Simulation summary

r2SCAN gives an O atom (bonded to 3 In and 1 Ga at 1.87 to 2.41 Å) in amorphous In-Ga-Zn-O (In:Ga:Zn = 4:1:1) (pristine, quenched model 3) (remark: such values missed their lab check; a learned potential made the glass) a quadrupole coupling C_Q of ¹⁷O of 3.50 MHz and a field-gradient asymmetry η of 0.45.

r2SCAN+rVV10 predicts that the reaction Si-C + HF → Si-F + H-C of one molecule with one Si-C bond in amorphous SiBCN with 8% H (modelled as Si28B24N54C8H10) (at one 1.98 Å bond picked for a low transition state, with the attacked Si bonded to 3 N and 1 C, and the leaving C to 1 B and 3 Si at angles of 97°, 102° and 136° to the bond, in the product) (remark: the glass is a bond-switching model; other bonds change too; the molecule splits at another bond first) has a distance from the attacked Si to the leaving C of 2.80 Å, a distance from the attacked Si to the molecule's F of 1.77 Å, a distance from the molecule's F to the transferred H of 1.87 Å and a distance from the leaving C to the transferred H of 1.09 Å.

r2SCAN gives interstitial H next to interstitial N in wurtzite AlN (P63mc) (charge 0, C1 symmetry, atom: the defect's H, with 1 N as neighbours) a single-atom (Einstein) wavenumber (stiffest axis, with all other atoms held) of 3190 cm-1, a single-atom (Einstein) wavenumber (middle axis, with all other atoms held) of 1437 cm-1 and a single-atom (Einstein) wavenumber (softest axis, with all other atoms held) of 936 cm-1.

RPBE//r2SCAN+rVV10 predicts that the etch step (*Ge)2SiCl2 + HCl(g) → (*Ge)SiCl3 + *GeH (HCl breaking the Si-Ge back bond; once the site has reacted with 1 Cl2; Ge in place of three of the site's Si neighbours) on Si(100)-(2×1), with one Cl on each dimer atom (1.18 nm² cell) (remark: not checked against measurements; includes the strain of a crowded layer) has an adsorption energy before reaction (negative if bound) of 0.08 eV, a reaction energy (from the separated reactants to the product) of 0.62 eV and a reaction energy (from the separated reactants to the product, at the best site found) of -0.08 eV.

RPBE ΔSCF on r2SCAN+rVV10 geometries gives an O atom (bonded to H and C) of gaseous butanol (BuOH) (molecule in vacuo) a core-level O 1s binding energy (from the vacuum level, calibrated to one measured line) of 538.60 eV and a core-level O 1s binding-energy shift (relative to O bonded to 2 H in gaseous H2O) of -1.30 eV.

r2SCAN gives substitutional Cr (Cr_Ge) in Ge (total spin moment of 2 μB in the 0 charge state and 3 μB in the -1 charge state) (remark: may be a broken-symmetry spin state) a mass-weighted displacement ΔQ between the charge states (0/-1) of 3.05 amu^½ Å and a largest displacement of an atom between the charge states (0/-1) of 0.15 Å.

transition-state theory on r2SCAN+rVV10 predicts that the reaction Si-N + HF → Si-F + H-N of one molecule with one Si-N bond in Si₄O₅N₂ glass (for one typical Si–N bond of length 1.71 Å, Si bound to 1 O and 3 N, departing N bound to 3 Si, Si–N–Si angles of 113° and 119° to this bond) (remark: not checked against measurements; a learned potential made the glass; the attacked bond doesn't fully break; no tunnelling or back reaction) has a log10 of the prefactor in s⁻¹ (including the zero-point term, 25 °C) of 13.4, a log10 of the rate constant in s⁻¹ (once the molecule is beside the bond, 400 °C) of 1.0, a log10 of the rate per bond in s⁻¹ (in equilibrium with the gas at 1 bar, 400 °C) of -2.1, a log10 of the prefactor in s⁻¹ (including the zero-point term, 400 °C) of 12.6, a log10 of the rate constant in s⁻¹ (once the molecule is beside the bond, 900 °C) of 5.7 and a log10 of the rate per bond in s⁻¹ (in equilibrium with the gas at 1 bar, 900 °C) of 1.2.

RPBE on r2SCAN+rVV10 geometries gives Ru on pristine free-standing 1L h-BN (single atom) (remark: the same calculation in r2SCAN+rVV10 missed its lab check; the top is a crossing of two electronic states) an energy relative to the free atom (at the transition state for passing through) of 4.47 eV.